Computed values

Crystal	System	Method	Remark	Result
N_O-H complex near the a-Al2O3/a-InGaZnO4 interface	2.5 angstroms inside the InGaZnO4 (amorphous) from interface 1	HISS	one site in one model; shallow levels aren't counted; the passivant doesn't stay bonded at the defect; includes a wider rearrangement of the stack; a more oxidized form may be more stable	stable charge state at the VBM of amorphous InGaZnO4 6 e
interstitial O near the amorphous-SiO2-on-amorphous-InGaZnO4 interface (model 2)	0.4 Å from interface 2 in a-SiO2, bonded to 2 O for q = +2 and to 1 Si + 2 Zn for q = -2	HISS	one site in one model; shallow levels aren't counted; includes a wider rearrangement of the stack; the defect moves or rebonds away from this site	stable charge state at the VBM of amorphous InGaZnO4 2 e; stable charge state with the Fermi level at the conduction band minimum of a-InGaZnO4 -2 e